According to r²SCAN, GeSi₇ (P4̄m2) (+3% (001) biaxial strain) has a volume per atom of 21.2 Å³ per atom.